First-principles data

## an α-In2Se3-type monolayer of In2Se3, at -1% biaxial strain, relaxed from a polar start, fourfold metal below and sixfold above
r²SCAN+rVV10 results
remark: not checked against measurements; another form is lower than the polar one
distance from 4-fold coordinated indium to the nearest selenium atom: 2.51 Å
largest In-Se separation within the 4-atom coordination shell of In: 2.63 Å
distance from 6-fold coordinated indium to the nearest selenium atom: 2.66 Å
largest In-Se separation within the 6-atom coordination shell of In: 2.86 Å